Simulation summary

non-crystalline In-Ga oxide of metal composition In:Ga = 3:1, O atom (bonded to 2 In and 1 Ga at 1.90 to 2.09 Å), defect-free, quenched sample 2 / r²SCAN (remark: such values missed their lab check; a learned potential made the glass) / ¹⁷O C_Q 5.43 MHz / quadrupole asymmetry parameter η 0.19
rutile-based superlattice of TiO2 and HfO2 layered parallel to the (001) plane, 1 and 1 cation planes in turn, stress-free, space group Cmm2, the ideal rutile cell's axes a ≤ b / PBEsol on r2SCAN+rVV10 geometries (remark: this method missed its lab check) / optical dielectric constant ε_opt (E ∥ a) 5.62 / electronic dielectric constant ε_∞ along b 5.62 / ε^∞_cc 5.99
low-density a-InGaZnO4 model with ρ = 4.75 g·cm⁻³, O atom (neighbours Ga at 1.85 Å (which has 4 O), Zn at 1.91 Å (3 O), Ga at 1.92 Å (3 O); 3.11 Å from the defect) at an O vacancy holding two H (charge +1; as H2; the missing O was bonded to 1 Ga and 2 Zn; nearest metals Ga at 1.8 Å, Zn at 2.6 Å, Zn at 2.8 Å, In at 3.1 Å and Ga at 3.7 Å) / LAK on r2SCAN geometries (remark: not checked against measurements; a learned potential made the glass; the structure isn't a minimum in HSE06; this form is never the stable one in HSE06) / ¹⁷O isotropic hyperfine coupling constant -101 MHz / ¹⁷O hyperfine principal value (smallest in magnitude) -88.0 MHz / intermediate-magnitude principal value of the ¹⁷O hyperfine tensor -88.0 MHz / ¹⁷O hyperfine coupling A_zz (largest-magnitude principal value) -127 MHz
monoclinic HfO2 in P21/c, interstitial C, in its lowest form at each charge / DD-r2SCAN (remark: not checked against measurements) / lowest diagonal component of the elastic dipole tensor in its principal axes, for charge state +4 and a Fermi level at the valence band edge (positive if it swells the crystal) -9.7 eV / intermediate principal component of the defect elastic dipole in charge state +4, Fermi energy at the valence-band maximum, positive for a defect that expands the host 3.7 eV / highest principal component of the elastic dipole tensor, P_max (charge state +4, Fermi level at the valence band maximum, positive for expansion of the host) 23.0 eV
diamond cubic Si in Fd-3m, Sb on Si's site next to Zn on Si's site, charge 0, spin 1/2, about Cs symmetry, nucleus: Si with 4 Si at 2.36 to 2.37 Å, 3.81 Å from the atom with the most spin, mean of 2 alike / HSE (remark: probably depends on the cell's size; the isotropic part lacks core polarization) / ²⁹Si principal hyperfine coupling constant (smallest in magnitude) -6.08 MHz / ²⁹Si principal hyperfine coupling constant (intermediate in magnitude) -6.63 MHz / ²⁹Si HF tensor principal value A_ii (largest in magnitude) -19.6 MHz
hexafluoroacetylacetone (enol) adsorbed on bare CoSi2(111), ending in a Si-Co-Si trilayer, coverage 0.91 per nm², intact / r2SCAN+rVV10 / q_ads (Bader, net) -1.80 e / ΔΦ_ads 0.20 eV
4H-silicon carbide, gallium at the silicon position (Ga_Si), 4H polytype, hexagonal (h) Si site, charge -1 / HSE (remark: from a small supercell, whose images affect the defect strongly) / on-site force constant of Ga along the softest direction 18.9 eV/Å² / on-site force constant of Ga along the intermediate principal axis 19.6 eV/Å² / largest eigenvalue of the on-site force-constant matrix of Ga 19.6 eV/Å²
amorphous oxide with a metal composition of In:Ga:Zn = 5:1:3, Ga atom (with a share of the trapped electrons; neighbours O at 1.86, 1.91 and 1.94 Å; nearest metal Zn at 2.38 Å; 1.71 Å from the defect) at an O vacancy (charge 0; the missing O was bonded to 2 In, 1 Ga and 1 Zn; nearest metals Ga at 1.7 Å, Zn at 1.7 Å, In at 2.5 Å, In at 3.0 Å and Ga at 3.5 Å) / r²SCAN (remark: not checked against measurements; a learned potential made the glass; with the core hole its sign may differ) / initial-state gallium 1s core-electron binding energy minus its mean value in the film without defects -0.27 eV / defect-induced initial-state shift in the Ga 1s binding energy of the same atom -0.27 eV